Computed values

compound; system; functional; remark; result
bare W(110) slab; "reaction Hf(NMe2)4 → Hf(NMe2)3* + NMe2* (Hf(NMe2)4 = tetrakis(dimethylamido)hafnium) at a full inhibitor layer of trimethoxy(phenyl)silane (bound by SiPh(OMe)3 → SiC9H13O3* + ½ H2; 1.3 per nm²), 1.48 nm² supercell"; rev-vdW-DF2//r2SCAN+rVV10; not checked against measurements; "energy of the transition state with respect to the separated reactants 0.28 eV; energy barrier with respect to the adsorbed state 1.21 eV; change in transition-state energy on inhibition, inhibited minus uninhibited, most favourable site on each surface 3.28 eV; energy change of reaction from isolated reactants to adsorbed products -0.83 eV"
amorphous SiO2 with 4.1 OH per nm²; "reaction O-H* + WF6 → O-WF5* + HF at a full inhibitor layer of (dimethylamino)trimethylsilane (bound by SiMe3(NMe2) + H* → SiC3H9* + C2H7N; 2.8 per nm²), less one molecule per cell,, 1.45 nm² cell"; HSE06-D3(BJ)//r2SCAN+rVV10; "not checked against measurements; one patch of a glass that a learned potential made; the slab has a lower form"; "energy of the transition state with respect to the separated reactants 0.70 eV; energy barrier with respect to the adsorbed state 1.17 eV; change in transition-state energy on inhibition, inhibited minus uninhibited, most favourable site on each surface 0.62 eV; energy change of reaction from isolated reactants to adsorbed products 0.14 eV; reaction energy from the separated reactants to the separated products 0.03 eV"
(0001) surface of β-Si3N4 terminated by NH2 (6.0 nm⁻²) and NH (6.0 nm⁻²); "etch step (*N)2SnF2 + HCl(g) → (*N)SnClF2 + *NH (HCl breaking the Sn-N back bond; once the site has reacted with 1 HF; Sn in place of the reacting Si atom; the site also has a dative bond to *NH2), 1.50 nm² surface cell"; HSE06-D3(BJ)//r2SCAN+rVV10; "r2SCAN+rVV10 missed its lab check on barriers; a higher saddle may lie on the way"; "energy of the transition state with respect to the infinitely separated reactants 1.93 eV; activation energy Ea of the reverse reaction from an intermediate 2.39 eV"
bare (100) face of TiN; "reaction MoO2Cl2 → MoO2Cl* + Cl* at a full inhibitor layer of benzenethiol (bound by PhSH → C6H5S* + ½ H2; 2.8 per nm²), 1.78 nm² supercell"; rev-vdW-DF2//r2SCAN+rVV10; "not checked against measurements; from a constrained structure, not a true saddle; the inhibitors move aside, over an unknown barrier"; "energy of the transition state with respect to the separated reactants -2.06 eV; change in transition-state energy on inhibition, inhibited minus uninhibited, most favourable site on each surface 1.19 eV"
amorphous HfO2 surface with an OH density of 6.7 nm⁻²; "reaction O-H* + Hf(NMe2)4 → O-Hf(NMe2)3* + HNMe2 (Hf(NMe2)4 = tetrakis(dimethylamido)hafnium) at a full inhibitor layer of trichloro(propyl)silane (bound by Si(nPr)Cl3 + H* → SiC3H7Cl2* + HCl; 2.5 per nm²), 1.19 nm² supercell"; HSE06-D3(BJ)//r2SCAN+rVV10; "not checked against measurements; a higher saddle may lie on the way; a surface atom is drawn up, over an unknown barrier; an unconfirmed saddle; one patch of a glass that a learned potential made"; "energy of the transition state with respect to the separated reactants 0.98 eV; energy barrier with respect to the adsorbed state 1.92 eV; change in transition-state energy on inhibition, inhibited minus uninhibited, most favourable site on each surface 3.04 eV"
bare Ru(0001) slab; "reaction [C2H3O2]* + Ta(NMe2)5 → NMe2* + [C2H3O2]Ta(NMe2)4* (Ta(NMe2)5 = pentakis(dimethylamido)tantalum) at a full inhibitor layer of acetic acid (bound by AcOH → C2H3O2* + ½ H2; 7.6 per nm²), less one molecule per cell,, 1.57 nm² supercell"; optB88-vdW//r2SCAN+rVV10; "not checked against measurements; from a constrained structure, not a true saddle"; "energy of the transition state with respect to the separated reactants 3.01 eV; energy barrier with respect to the adsorbed state 3.82 eV"
amorphous Al2O3 surface with an OH density of 7.2 nm⁻²; "reaction [C2H5O]* + Mo(NtBu)2(NMe2)2 → NMe2* + [C2H5O]Mo(NtBu)2(NMe2) (Mo(NtBu)2(NMe2)2 = bis(tert-butylimido)bis(dimethylamido)molybdenum) at a full inhibitor layer of ethanol (bound by EtOH + OH* → C2H5O* + H2O; 5.4 per nm²), 1.11 nm² supercell"; HSE06-D3(BJ)//r2SCAN+rVV10; "not checked against measurements; from a constrained structure, not a true saddle; one patch of a glass that a learned potential made; the constraint may raise the top; the products lie above the transition state; the slab has a lower form"; energy of the transition state with respect to the separated reactants 1.17 eV
bare Mo(110) slab; "reaction Hf(NMe2)4 → Hf(NMe2)3* + NMe2* (Hf(NMe2)4 = tetrakis(dimethylamido)hafnium) at a full inhibitor layer of butanal (bound by butanal → C4H7O* + ½ H2; 5.9 per nm²), 1.54 nm² supercell"; rev-vdW-DF2//r2SCAN+rVV10; "not checked against measurements; from a constrained structure, not a true saddle"; "energy of the transition state with respect to the separated reactants 5.50 eV; energy barrier with respect to the adsorbed state 6.02 eV; change in transition-state energy on inhibition, inhibited minus uninhibited, most favourable site on each surface 8.24 eV"
Al2SiO5 glass; reaction Al-O + H2O → Al-OH + H-O of one molecule with one Al-O bond, for one representative 1.8 Å Al–O bond, attacked Al coordinated by 4 O, leaving O by 3 Al, at 123° and 127° to the breaking bond; PBE0-D3(BJ) on r2SCAN+rVV10 geometries; "barely checked against measurements; a learned potential made the glass; other bonds change too; probably about 0.2 eV too low, to judge by coupled cluster on molecules; the search is unsure in glasses with a metal; the attacked bond doesn't fully break"; "transition-state energy relative to the gas-phase molecule and pristine glass 1.73 eV; activation energy Ea from the lowest-energy pre-reaction state at the bond 0.98 eV"
hydroxylated m-ZrO2(-111) with 4.5 × 10¹⁴ bridging OH/cm²; "reaction [C4H10O3P]H* + Ru(EtCp)2 → [C4H10O3P]Ru(EtCp)* + EtCpH (Ru(EtCp)2 = bis(ethylcyclopentadienyl)ruthenium) at a full inhibitor layer of butylphosphonic acid (bound by BuPO3H2 + OH* → PC4H10O3* + H2O; 4.5 per nm²), 1.33 nm² supercell"; rev-vdW-DF2//r2SCAN+rVV10; "not checked against measurements; the reference layer relaxed to a lower form"; "energy of the transition state with respect to the separated reactants 2.50 eV; energy barrier with respect to the adsorbed state 3.20 eV; energy change of reaction from isolated reactants to adsorbed products 1.61 eV; reaction energy from the separated reactants to the separated products 2.63 eV"